When AlTaO4 in I41md is calculated with PBE0@PBE, the calculated E_g^dir is 5.318 eV.
We ran DFT-PBEsol on ScAlN2 in P2/m and found that its calculated E_g^dir is 0.576 eV.
We ran DFT-HSE06 on potassium pertechnetate (KTcO₄) in #88 (3 GPa) and found that its calculated E_g^dir is 4.667 eV.
When Ca5Ga2As6 in Pbam (+2.4% biaxial strain in the (100) plane, other dimensions held) is calculated with PBE0, the calculated E_g^dir is 1.456 eV.